Task: estimate the DFT-PBE result for the neutral point defect V_As in Ti2BaAs2O in P4/mmm, tetragonal (24-atom supercell, referenced to the pure elements).
Answer: energy of formation 2.6 eV